- bare Ru(0001), surface Ru atom (bonded to 9 Ru, and to Cl of the adsorbate; level with the adsorbate-free surface's top heavy atom; one of 4 alike) beside intact adsorbed TaCl5, coverage 0.99 per nm²: r2SCAN on r2SCAN+rVV10 geometries ground-state Bader charge of Ru 0.05 e, Ru Bader charge (core-hole state, incl. hole charge) -0.22 e, range of initial-state Ru 3d5/2 core-level shifts among like atoms (max − min) 0.05 eV
- BuNH2 adsorbed on bare Mo(110), coverage 0.89 per nm², intact: rev-vdW-DF2 (remark: the same calculation in r2SCAN+rVV10 missed its lab check) adsorption energy, negative when adsorption is favourable -1.50 eV
- amorphous GaZnO_x (Ga/Zn = 2/1), Ga atom (bonded to 4 O; 2.01 Å from the defect) at an O vacancy (charge +2; the missing O was bonded to 3 Ga; nearest metals Ga at 2.0 Å, Ga at 2.2 Å, Ga at 2.4 Å, Zn at 3.1 Å and Ga at 3.1 Å): LAK on r2SCAN geometries (remark: such values missed their lab check; a learned potential made the glass; the sign means little, as η is near 1) nuclear quadrupole coupling constant C_Q of ⁷¹Ga -12.6 MHz
- Zr4CuP (P4/mcc), r2SCAN structure: r2SCAN with spin–orbit coupling ρ₀λ product along a (constant mean free path approximation) 21.6 ×10⁻¹⁶ Ω m², resistivity–mean free path product for transport along c, constant-λ approximation 13.0 ×10⁻¹⁶ Ω m², ρλ product (constant mean free path, from the direction-averaged conductivity) 17.7 ×10⁻¹⁶ Ω m²
- amorphous In-Ga-Zn-O (In:Ga:Zn = 5:1:6), O atom (bonded to 3 In at 2.14 to 2.21 Å), defect-free, melt-quenched sample 2: HSE06 on r2SCAN geometries (remark: such values missed their lab check; a learned potential made the glass) C_Q(¹⁷O) -1.32 MHz
- gas-phase dissociative ionization e⁻ + GaMe3(OH2) → GaMe3⁺ + H2O + 2 e⁻: ωB97M-V//ωB97X-D3(BJ) (remark: not checked against measurements) thermodynamic threshold energy at 0 K 8.96 eV
- SiMe3(OMe) adsorbed on amorphous Al2O3 with 7.2 OH per nm², coverage 0.90 × 10¹⁴ cm⁻², molecular state: r2SCAN+rVV10 (remark: one small patch, and a learned potential made the glass; the surface is metastable, as it has a lower form) surface distortion energy 0.55 eV, adsorbate deformation energy 0.23 eV, E_int between the deformed adsorbate and surface -1.97 eV, non-local dispersion part of the adsorption energy -0.42 eV
- Cu2TiAl (Fm-3m), r2SCAN structure: HSE06 + Boltzmann transport with a constant mean free path (remark: the same calculation in r2SCAN missed its lab check) apparent carrier concentration from the magnitude of the mean Hall coefficient at 295 K 3.33 ×10²² cm⁻³, carrier Hall mobility normalised to a mean free path of 1 nm at 295 K 1.63 cm²/Vs
- reaction Al(CH3CH(CH2)CH3)2(CH3CH(CH3)O)* → Al(CH3CH(CH2)CH3)(CH3CH(CH3)O)* + CH3CH(CH2)CH3* on Al-terminated γ-TiAl(110): harmonic transition-state theory on r2SCAN+rVV10//rev-vdW-DF2 (remark: the same calculation in rev-vdW-DF2 missed its lab check on barriers; the slab's lower magnetic state isn't used) log10(k_1/s⁻¹), forward step, T = 200 °C 11.5, log10(k_1/s⁻¹), forward step, T = 300 °C 11.7, log10(k_1/s⁻¹), forward step, T = 400 °C 11.8, common logarithm of the rate constant of the back reaction in s⁻¹ per site, at 300 °C and unit coverages 10.1, log10 of the reactive sticking coefficient at 300 °C 0.0
- N₂O/Si(100)-(2×1)-F (one F bonded to each dimer atom), coverage 0.85 per nm², reacted: split into N2 (unbound) and O (on Si), 1 N-O bond opened: HSE06-D3//r2SCAN+rVV10 (remark: not checked against measurements; other products may be lower) reactive chemisorption energy, gas-phase reference (negative = exothermic) -5.23 eV
- InGaZnO₄ (P2/m, no. 10), Mn replacing Ga, cation-ordered phase, lowest-total-energy configuration at each defect charge: DD-r2SCAN (remark: the supercell may bias an open shell's anisotropy; not checked against measurements) P_min (q = -1, E_F at VBM), lowest principal value of the elastic dipole tensor P_ij (P > 0 for expansion) 3.4 eV, elastic dipole P_mid (intermediate eigenvalue, positive for outward expansion of the crystal), charge -1, E_F = VBM 6.9 eV, P_1 in the -1 charge state for E_F = E_v (elastic dipole principal values ordered P_1 ≥ P_2 ≥ P_3, positive for dilatation of the crystal) 10.3 eV
- the reaction TiNI2* + H* → TiNI* + HI* on N/Ti-terminated TiN(100): optB88-vdW//rev-vdW-DF2 (remark: the same calculation in rev-vdW-DF2 missed its lab check; only an estimate, as no saddle converged; the top lies below the separated reactants or products) activation energy relative to the separately adsorbed reactants 2.28 eV
- lanthanum and aluminum co-doped monoclinic HfO₂ (P21/c) on 6.25% and 6.25% of cation sites respectively, with 3.12% of O sites vacant for charge compensation, stress-free, Hf₂₈La₂Al₂O₆₂ SQS supercell, one configuration: DFT-HSE06 (remark: not checked against measurements) smallest of the three pseudocubic lattice parameters 5.134 Å, median of the three pseudocubic lattice parameters 5.185 Å, length of the longest pseudocubic cell edge 5.306 Å
- reactant complex of the gas-phase oxidative addition RhCp(CO) + CH3OH → RhH(CH3O)Cp(CO), spin multiplicity 1: ωB97M-V//ωB97X-D3(BJ) (remark: not checked against measurements) relative enthalpy ΔH at 298 K (isolated reactants taken as zero) -84.7 kJ mol⁻¹
- gaseous ReBr, name: rhenium monobromide: PBE0-D3(BJ)//ωB97X-D3(BJ) (remark: not checked against measurements) negative-ion vertical detachment energy 1.75 eV
- ZnO in the P63mc structure containing 8.8×10²⁰ silicon impurities per cubic centimeter on 2.08% of the zinc lattice positions, periodically repeated neutral dopants, lattice constants fixed at the undoped r2SCAN values, no SOC: TASK on r2SCAN geometries (remark: the same calculation in HSE06 missed its lab check) theoretical E_g(doped) − E_g(undoped), taken between host-like band edges -0.123 eV
- GaF₃(01-12), fivefold site, reaction Ga* + F* + SiI4(g) → GaI* + SiFI3(g) at a top Ga atom (originally bonded to 5 F), 2.01 nm² surface cell: ωB97M-V//r2SCAN+rVV10 (remark: not checked against measurements; a state may be metastable) reaction energy of the ligand's uptake -0.94 eV
- reaction Al(C₂H₅)₃* + CoCl₂* → Al(C₂H₅)₃Cl* + CoCl* on the Al/Co-terminated CoAl(110) surface: RPBE//rev-vdW-DF2 (remark: this method puts whole depositions too far uphill; the program warned about an electronic state) reaction energy for separately adsorbed reactants and products 0.05 eV
- amorphous InGaO_x (In/Ga = 2/1), In atom (bonded to 6 O at 2.13 to 2.55 Å), defect-free, melt-quenched sample 1: r2SCAN with semicore states (remark: such values missed their lab check, which had only other elements; a learned potential made the glass) C_Q(¹¹⁵In) 200 MHz
- a-Ga₂O₃:O_i, peroxide configuration when the defect charge is 0, one O coordinated to Ga at 1.95 and 2.10 Å, the other to Ga at 1.93 and 2.01 Å, Fermi energy at the conduction band edge, relative to ½O₂: HSE06 (relaxed in HSE06) (remark: a learned potential made the glass; not checked against measurements, and a related check on crystals missed; one site in one model) formation energy of the defect in the 0 charge state 0.88 eV, formation energy of the defect in the -1 charge state -0.74 eV, formation energy of the defect in the -2 charge state -2.35 eV
- amorphous HfO2 with 6.7 OH per nm², bis(cyclopentadienyl)dimethylhafnium adsorbed on a full inhibitor layer of (dimethylamino)trimethylsilane (bound by SiMe3(NMe2) + H* → SiC3H9* + C2H7N; 2.5 per nm²), 1.19 nm² cell: transition-state theory on optB88-vdW//r2SCAN+rVV10 (remark: not checked against measurements; one patch of a glass that a learned potential made; with estimated vibrations) Arrhenius E_a for molecular desorption at 250 °C 0.90 eV, log10 of the rate coefficient for molecular desorption in s⁻¹ at 150 °C 7.0, log10 of the rate coefficient for molecular desorption in s⁻¹ at 250 °C 9.1, log10 of the rate coefficient for molecular desorption in s⁻¹ at 350 °C 10.5
- gas-phase dissociation HfCl2(OiPr)⁺ → HfCl(OiPr)⁺ + Cl: ωB97M-V//ωB97X-D3(BJ) (remark: not checked against measurements) ΔE_diss(0 K) 4.89 eV
- amorphous SiO₂ with 4.1 OH/nm², reaction [C4H10O3P]* + Ru(chd)(CO)3 → [C4H10O3P]Ru(chd)(CO)2* + CO (Ru(chd)(CO)3 = tricarbonyl(1,3-cyclohexadiene)ruthenium) at a full inhibitor layer of butylphosphonic acid (bound by BuPO3H2 + OH* → PC4H10O3* + H2O; 3.4 per nm²), less one molecule per cell,, 1.45 nm² supercell, gas pressure 10 Pa: transition-state theory on r2SCAN+rVV10 (remark: not checked against measurements; no saddle was found; one patch of a glass that a learned potential made; the products lie above the transition state; the slab has a lower form; with estimated vibrations) log₁₀ of the net reaction rate per surface site (s⁻¹) at 150 °C, side reactions ignored -9.4, log₁₀ of the net reaction rate per surface site (s⁻¹) at 250 °C, side reactions ignored -7.6, log₁₀ of the net reaction rate per surface site (s⁻¹) at 350 °C, side reactions ignored -6.4
- Si(OSiH₃)₃-OH cluster model of SiO₂ at the second transition state of silicon–oxygen bond scission by NH₂O⁻ in aqueous medium, 3 further explicit waters, etchant at 1 mol/L, associative path; at this point: Si-O forms: ωB97M-V/SMD//B3LYP-D4 Wiberg index of the scissile Si–O bond to the leaving group 0.61, IAO atomic charge at the Si centre 1.82 e, IAO charge on the leaving O -0.91 e, WBI(Si–O, forming) 0.11